1. Sr₂ZnTeO₆ [C2/m, No. 12], Cl_O center (5-fold site), 1 in 24: SevenNet-0+D3(BJ) (machine-learned potential) substitution energy E_sub 2.07 eV
2. Ta₂VMo₃ [P4/mmm, No. 123]: DFT-PBEsol density of states N(E) averaged over approximately E_F ± 0.2 eV 0.677 states/eV per atom
3. SnPt₃S₂Se₆ [Pm, No. 6]: rVV10 volume per atom 22.7 A^3/atom
4. Sr₂CaI₆, V_Sr⁰ center in a sheet, 45-atom cell: HISS conduction band minimum below the vacuum level 6.31 eV
5. SbIn3S6 [P21/m]: PET-OMAD-S (machine-learned potential) Hill-averaged shear modulus G_H 18.21 GPa, Hill-averaged Young's modulus 45.23 GPa, max. Γ phonon freq. (computed cell) 340.0 cm^-1, ν_VRH 0.242, longitudinal sound velocity v_l (polycrystalline) 3.335 km/s, shear sound speed (polycrystalline) 1.946 km/s
6. SrNbO₃ [R3̄c, No. 167], V_Nb⁰ center, 40-atom cell: r²SCAN+rVV10 (remark: doubtful) density of states N(E) averaged over approximately E_F ± 0.4 eV 0.134 states/eV per atom
7. Mg₃Y₃Pt₂Al [P31m, No. 157]: WC density of states N(E) averaged over approximately E_F ± 0.4 eV 0.686 states/eV per atom
8. HfAuIn [P6̄m2, No. 187], (112̄0)-oriented surface, 4.7 Å film: BEEF-vdW computed band gap 0.00 eV
9. Na₂SnF₆ (sodium hexafluorostannate) [P3̄1m, No. 162], Hg_Na center, 1 in 6: DFT-HSE06 computed largest energy gap near the Fermi level 3.624 eV, computed energy of the lowest unoccupied state relative to the highest occupied state 0.813 eV, net spin magnetic moment per cell 1 μB, maximum site-projected spin moment 0.507 μB
10. Mo₂GeSi₃ [P4mm, No. 99], (110)-oriented surface, 6.8 Å film: DFT-PBEsol surface energy σ 2.27 J m⁻²
11. Bi₄STe₅ [P1, No. 1], Ge_Bi center (site 4 of 4), 1 in 12: r²SCAN+D3(BJ) (remark: doubtful) substitution energy E_sub 0.85 eV
12. AgF₃ (silver trifluoride) [Pnma, No. 62], (100)-oriented surface, 8.6 Å film: SOGGA (remark: doubtful: it includes the strain energy of another functional's geometry) surface energy σ 0.39 J m⁻²